Calculated properties

When ordered Sr0.5Ca0.5ZrO3 (No. 44) (P = 10 GPa) is calculated with rigid-ion Morse (force field), the cell volume per atom is 13.0 Å3/atom.

We ran revPBE on an ultrathin sheet of NbSnSe4 and found that its DOS near EF (about ±0.2 eV) is 0.442 states/eV per atom.

We ran PET-OMat-S (machine-learned potential) on Cs2VPbCl6 (No. 225) and found that its bulk modulus is 26 GPa.

We ran GFN1-xTB (tight binding) on an ultrathin sheet of ordered W0.5Mo0.5S2 (-0.5% in-plane biaxial strain) (remark: doubtful) and found that its harmonic mean of the directional hole effective masses is 1.261 m0.

We ran HSE06@PBE on NaLiAl2S4 (C2221) and found that its calculated direct band gap is 4.596 eV.

When beta-Ge3N4 (P63/m) (+2.25% uniaxial strain along [1-100]) is calculated with PET-OMAD-S (machine-learned potential), the strain-induced change in total energy is 4.019 meV per atom and the uniaxial stress (tension positive) is 4.728 GPa.

When ordered VTa0.5Nb0.5C2 (No. 12) is calculated with DFT-r2SCAN, the DOS near EF (about ±0.2 eV) is 0.403 states/eV per atom.

We ran DFT-PBE on MnNiAl2 (No. 123) and found that its DOS near EF (about ±0.2 eV) is 0.564 states/eV per atom, its average Fermi velocity is 3.583 10⁵ m/s, its electron spin polarization in an energy window around EF is -34.35 % and its largest on-site spin moment is 1.347 μ_B.